Calculated properties

formula	symmetry	system	method	result
zirconium tribromide	P6₃/mcm	-	r2SCAN+D4	chroma in the L*a*b* color space 21; L* 41; a* value 21; CIELAB yellow-blue coordinate b* 3; reflectance at 633 nm 28 %; fraction of incident solar radiation absorbed by a flat surface 72 %
CCl₂Nb₂Pb	P-3m1	wavelength: 633, thickness: 10	PBEsol	chroma in the L*a*b* color space 5; fraction of incident solar radiation absorbed by a flat surface 39 %; luminous transmittance T_lum at a film thickness of 10 nm 41 %; bandwidth of hyperbolic dispersion 0.95 eV
Zr3CTe	Cmcm	wavelength: 633, thickness: 10	PBEsol	chroma in the L*a*b* color space 8; fraction of incident solar radiation absorbed by a flat surface 45 %; daylight transmittance at a film thickness of 10 nm 30 %; bandwidth of hyperbolic dispersion 0.00 eV; reflectivity difference ΔR between polarisations at λ = 633 nm 5 points
In₂Pb₂Sr	I4/mmm	wavelength: 300, thickness: 10	PBEsol	chroma in the L*a*b* color space 4; fraction of incident solar radiation absorbed by a flat surface 34 %; daylight transmittance at a film thickness of 10 nm 16 %; bandwidth of hyperbolic dispersion 0.00 eV; reflectivity difference ΔR between polarisations at λ = 300 nm 5 points
BaPaNi2P2	P-3m1	wavelength: 633, thickness: 10	r2SCAN	chroma in the L*a*b* color space 8; fraction of incident solar radiation absorbed by a flat surface 55 %; daylight transmittance at a film thickness of 10 nm 29 %; bandwidth of hyperbolic dispersion 0.00 eV; reflectivity difference ΔR between polarisations at λ = 633 nm 12 points
Sr3CaTl2N2	Amm2	wavelength: 830, thickness: 10	r2SCAN	chroma in the L*a*b* color space 9; fraction of incident solar radiation absorbed by a flat surface 53 %; luminous transmittance T_lum at a film thickness of 10 nm 50 %; bandwidth of hyperbolic dispersion 1.13 eV
PdRu₂Zr₃	P-3m1	wavelength: 633, thickness: 10	PBE	chroma in the L*a*b* color space 4; fraction of incident solar radiation absorbed by a flat surface 40 %; daylight transmittance at a film thickness of 10 nm 26 %; bandwidth of hyperbolic dispersion 0.00 eV; reflectivity difference ΔR between polarisations at λ = 633 nm 2 points; volume-normalized absorption cross-section of a small spherical particle in water, averaged over λ = 400–700 nm 12.5 μm² per μm³
RbPt2B	P4/mmm	wavelength: 633, thickness: 10	PBEsol	chroma in the L*a*b* color space 5; fraction of incident solar radiation absorbed by a flat surface 63 %; daylight transmittance at a film thickness of 10 nm 39 %; bandwidth of hyperbolic dispersion 0.18 eV; reflectivity difference ΔR between polarisations at λ = 633 nm 24 points
InNi₅P	P4/mmm	wavelength: 633, thickness: 10	r2SCAN	chroma in the L*a*b* color space 5; fraction of incident solar radiation absorbed by a flat surface 37 %; daylight transmittance at a film thickness of 10 nm 26 %; bandwidth of hyperbolic dispersion 0.00 eV; reflectivity difference ΔR between polarisations at λ = 633 nm 3 points
CSnTi₃	Pm-3m	wavelength: 450, thickness: 10	PBEsol	chroma in the L*a*b* color space 7; fraction of incident solar radiation absorbed by a flat surface 49 %; daylight transmittance at a film thickness of 10 nm 26 %; bandwidth of hyperbolic dispersion 0.00 eV; reflectivity difference ΔR between polarisations at λ = 450 nm 0 points
Ga₂Mg₂N	P-3m1	wavelength: 376, thickness: 10	r2SCAN+rVV10	chroma in the L*a*b* color space 2; fraction of incident solar radiation absorbed by a flat surface 34 %; daylight transmittance at a film thickness of 10 nm 36 %; bandwidth of hyperbolic dispersion 1.03 eV; reflectivity difference ΔR between polarisations at λ = 376 nm 1 points
NiSbSr	P-6m2	wavelength: 633, thickness: 10	r2SCAN	chroma in the L*a*b* color space 27; fraction of incident solar radiation absorbed by a flat surface 53 %; daylight transmittance at a film thickness of 10 nm 52 %; bandwidth of hyperbolic dispersion 0.35 eV; reflectivity difference ΔR between polarisations at λ = 633 nm 12 points
AlPtSc	Pnma	wavelength: 633, thickness: 10	PBE	chroma in the L*a*b* color space 4; fraction of incident solar radiation absorbed by a flat surface 42 %; luminous transmittance T_lum at a film thickness of 10 nm 25 %; bandwidth of hyperbolic dispersion 0.00 eV
C₂Lu₄PbSb	P-6m2	wavelength: 633, thickness: 10	r2SCAN+rVV10	chroma in the L*a*b* color space 6; fraction of incident solar radiation absorbed by a flat surface 46 %; daylight transmittance at a film thickness of 10 nm 33 %; bandwidth of hyperbolic dispersion 0.32 eV; reflectivity difference ΔR between polarisations at λ = 633 nm 21 points
Pd5HgSe	P4/mmm	wavelength: 633, thickness: 10	PBEsol	chroma in the L*a*b* color space 6; fraction of incident solar radiation absorbed by a flat surface 36 %; daylight transmittance at a film thickness of 10 nm 23 %; bandwidth of hyperbolic dispersion 0.00 eV; reflectivity difference ΔR between polarisations at λ = 633 nm 1 points; volume-normalized absorption cross-section of a small spherical particle in water, averaged over λ = 400–700 nm 17.8 μm² per μm³